Calculated properties

At the r2SCAN level, Mg3SnSe4(100) (I-42m, tetragonal) (d_slab = 12.3 Å) shows a CBM depth below vacuum of 5.26 eV.

According to PBEsol, a thin film exposing the (110) face of Co4Cu (slab thickness ca. 12 Å, Miller indices {210} in the underlying cubic lattice, Pt substitution at the outermost Co positions) has a work function φ of 4.98 eV.